Crystal, Functional, Isotropic shear modulus [GPa], Isotropic modulus of elasticity E [GPa], Polycrystalline Poisson's ratio ν, Elastic tensor component C11 [GPa], Elastic tensor component C12 [GPa], Elastic tensor component C13 [GPa]
Th3P4-type La3S4, vdW-DF2, 15.3, 42.5, 0.387, 79.4, 54.4, 54.4